DFT results

amorphous Si3N4 with NH2 and NH (rearranged configuration), recoil ejection of Si from the surface, 19.35 eV Si recoil perpendicular to and away from the surface, site 3.29 Å below the outermost atom, 4 Si–N surface bonds, cell area 1.16 nm², 0 K, one run / r2SCAN molecular dynamics (remark: a learned potential made the glass) / local magnetic moment in the atomic spheres of the Si at 4.81 fs: 0.00 Bohr magnetons / local magnetic moment in the atomic spheres of the Si at 10.4 fs: 0.23 Bohr magnetons / local magnetic moment in the atomic spheres of the Si at 16.51 fs: 0.16 Bohr magnetons / local magnetic moment in the atomic spheres of the Si at 21.97 fs: 0.02 Bohr magnetons / local magnetic moment in the atomic spheres of the Si at 29.17 fs: 0.10 Bohr magnetons / local magnetic moment in the atomic spheres of the Si at 37.57 fs: 0.27 Bohr magnetons
bare Si(111), with adatoms and rest atoms (2×2), recoil ejection of Si from the surface, kick along the outward normal to the Si atom, which has 3 Si-Si bonds to the surface and lies 0.70 Å below the highest atom, 1.54 nm² cell at 0 K, one trajectory after a recoil of 7.681 eV / r2SCAN molecular dynamics / local magnetic moment in the atomic spheres of the Si at 7.55 fs: 0.00 Bohr magnetons / local magnetic moment in the atomic spheres of the Si at 16 fs: 0.00 Bohr magnetons / local magnetic moment in the atomic spheres of the Si at 24.59 fs: 0.00 Bohr magnetons / local magnetic moment in the atomic spheres of the Si at 38.27 fs: 0.44 Bohr magnetons / local magnetic moment in the atomic spheres of the Si at 57.26 fs: 0.52 Bohr magnetons / local magnetic moment in the atomic spheres of the Si at 80.94 fs: 0.56 Bohr magnetons
p(2×2) buckled-dimer model of the bare Si0.5Ge0.5(100) surface, recoil ejection of Si from the surface, kick along the outward normal to the Si atom, which has 2 Si-Ge and 1 Si-Si bonds to the surface and lies 0.90 Å below the highest atom, 1.22 nm² cell at 0 K, one trajectory after a recoil of 6.718 eV / r2SCAN molecular dynamics / local magnetic moment in the atomic spheres of the Si at 8.03 fs: 0.00 Bohr magnetons / local magnetic moment in the atomic spheres of the Si at 16.8 fs: 0.23 Bohr magnetons / local magnetic moment in the atomic spheres of the Si at 24.73 fs: 0.03 Bohr magnetons / local magnetic moment in the atomic spheres of the Si at 35.13 fs: 0.04 Bohr magnetons / local magnetic moment in the atomic spheres of the Si at 47.83 fs: 0.02 Bohr magnetons / local magnetic moment in the atomic spheres of the Si at 65.32 fs: 0.46 Bohr magnetons